Simulation summary

crystal & system & theory & remark & thermodynamic transition level ε(+2/0) relative to the 4H-SiC valence band maximum [eV] & +2/0 charge-transition level with respect to the 4H-SiC CBM, positive below it [eV] & thermodynamic transition level ε(+2/0) relative to the valence band maximum of amorphous SiO$_{2}$ [eV] & trap depth below the conduction band of amorphous SiO$_{2}$, +2/0 transition [eV] \\
\hline
interstitial O near the SiO$_{2}$/4H-SiC interfaces on both polar faces (model 3) & 0.7 Å into the amorphous SiO2 from interface 1, the Si face, (0001), of 4H-SiC against SiO2, bonded to 1 C + 1 Si at charge +2, bonded to 2 Si at charge -2 & HSE06 & one site in one model; this method missed its lab check & 0.45 & 2.69 & 3.00 & 4.48 \\